{"compound": "ordered In₀.₇₅Ga₀.₂₅Te₀.₂₅Se₀.₇₅", "system": "sheet", "method": "r²SCAN", "energy of mixing from In3GaSe4 and In3GaTe4 as such sheets [meV/atom]": 9.913}